Calculated properties

With r²SCAN, we obtain for Nb4ZnC2As (P-6m2) a volume of 14.4 Å³/atom.
Calculations on C12H12Cl2GaN (P21) with r2SCAN+rVV10 yield a volume of 11.0 Å³/atom.
With r²SCAN, we obtain for GaPt2Sb (P-6m2) a volume of 18.9 Å³/atom.
Calculations on Ca3Ag2Au (P4/mmm) with r²SCAN yield a volume of 24.5 Å³/atom.
With r²SCAN, we obtain for Li4S8ThY3 (R-3m) a volume of 20.6 Å³/atom.
With r²SCAN, we obtain for Cd6H2O19Si6 (P-1) a volume of 12.9 Å³/atom.
Calculations on Nb4SiZn (P4/mcc) with r²SCAN yield a volume of 16.5 Å³/atom.
Calculations on As3Ga5S3 (Pmm2) with r²SCAN yield a volume of 22.9 Å³/atom.